exchange reaction AlCl₃(g) + SiH₂I₂(g) → AlCl₂I(g) + SiH₂ClI(g) by ωB97M-V//ωB97X-D3(BJ) (remark: not checked against measurements) => activation enthalpy at 298 K (from separated reactants, singlet path) 36.0 kJ/mol
the gas-phase reaction Pt(dmap)2 + H2O → Pt(OH)(dmap) + Hdmap, dmap: 1-dimethylamino-2-propoxo by PBE0-D3(BJ) (remark: not checked against measurements; the saddle lies below the separated products; the barrier from the reactants' complex may be much higher) => activation enthalpy at 298 K (one step, from separated reactants) 90.2 kJ/mol, activation entropy at 298 K and 1 bar (one step, from separated reactants) -151 J/(mol K)